Simulation summary

Formula, Space group, Case, Theory, Result, experimental value
dinickel boride (Ni2B), #140, -, r2SCAN, calculated bandgap 0.00 eV, "band gap = 0 eV (metallic, no gap)"
Co2Ag2CuRu, #12, -, PBEsol, cell length a 9.410 angstrom; lattice parameter b 5.313 angstrom; unit-cell parameter c 7.973 angstrom; theoretical density 10.24 g/cm³; mean distance to the closest neighbouring atom 2.510 angstrom; interaxial angle β in the conventional cell 125.8 deg, -
spinel magnesium orthogermanate, -, -, HLE17, calculated bandgap 4.13 eV, "Mg2GeO4 (spinel, Fd-3m): optical gap = 5.1 eV (film, spectroscopic ellipsometry)"
Sc5BiSe4, Immm, +1% biaxial strain in the (001) plane, optB88-vdW, average DOS within approximately ±0.2 eV of the Fermi level 0.596 states/eV per atom, -